Computed values

Formula, Space group, Functional, Remark, Result
Rb2Pm2US6, C2/m, r2SCAN+rVV10, 4f levels left out, E_hull 21 meV atom⁻¹; crystal density 4.38 g/cc; non-4f contribution to the total magnetic moment 0.00 μB per formula unit
Sr3Ir2Sn4, C2/m, DFT-r2SCAN, "metallic, and in good metals electrons carry most of the heat", "B/G 2.07; compressional wave velocity 3.47 km s⁻¹; transverse sound velocity 1.88 km s⁻¹; average elastic wave velocity v_m 2.10 km s⁻¹; Debye temperature (Θ_D) 208 K; κ_L,min 0.44 W m⁻¹ K⁻¹"
HfTiFe2, P4/mmm, DFT-r2SCAN, -, ⟨q_Bader⟩(Hf) 1.30 e; ⟨q_Bader⟩(Ti) 1.33 e; ⟨q_Bader⟩(Fe) -1.31 e
double perovskite Ba2CoWO6, -, r2SCAN+U, -, electron density-of-states effective mass 2.3 m_e; effective conduction band density of states (300 K) 8.9e+19 per cm³; energy separation to the next conduction band of the same spin 0.58 eV; effective hole mass 5.7 m_e; hole DOS effective mass 9.7 m_e; effective density of states in the valence band at 300 K 7.5e+20 per cm³
ErSc2In3Se6, C2/m, r2SCAN+rVV10, 4f levels left out, calculated lowest direct bandgap 0.91 eV
Zr3Ru2RhGa3, P-62m, DFT-r2SCAN, -, interband contribution to ε_2 at 0.5 eV 72; interband contribution to ε_2 at 0.75 eV 40; interband contribution to ε_2 at 1 eV 36; interband contribution to ε_2 at 1.25 eV 21; interband contribution to ε_2 at 1.5 eV 20; interband contribution to ε_2 at 2 eV 19
SrAl2Si2, P63/mmc, DFT-r2SCAN, -, average volume of strontium atoms by Bader partitioning 20.1 Å³; average volume of aluminum atoms by Bader partitioning 8.8 Å³; average volume of silicon atoms by Bader partitioning 37.7 Å³
Y3SnSe2, C2/c, r2SCAN+rVV10, -, interband contribution to ε_2 at 3 eV 8.8; interband contribution to ε_2 at 5 eV 6.6